Task: estimate the RPBE ΔSCF on r2SCAN+rVV10 geometries result for a surface Ru atom (bonded to H, 6 Al and 4 Ru; level with the adsorbate-free surface's top heavy atom; one of 2 alike) beside intact adsorbed HNEt2 on clean RuAl(110) slab (adsorption density 1.00 nm⁻²) (remark: its lab check passed, but had no case like this).
Answer: core-level Ru 3d5/2 binding-energy shift (relative to the substrate's own line) -0.13 eV